First-principles data

According to DFT (r2SCAN), the recoil ejection of AlF from the surface of fluorinated (0001) surface of α-Al2O3, with 5.1 terminal and 5.1 bridging F per nm² (whole AlF group kicked away from the surface along its normal, ligands shared with neighbours included, 5 Al-O and 2 F-Al surface bonds, Al 3.24 Å below the topmost atom, 1.37 nm² slab cell at 0 K) has a mean length of its Al-O bonds to the surface (before the kick) of 1.87 Å, a mean length of its F-Al bonds to the surface (before the kick) of 1.98 Å, a Al-F bond length within the group (before the kick) of 1.90 Å, a total Bader charge of the group (before the kick) of 1.59 e, a Bader charge of the kicked Al (before the kick) of 2.51 e and a mean Bader charge of the Al bonded to it (before the kick) of 2.51 e.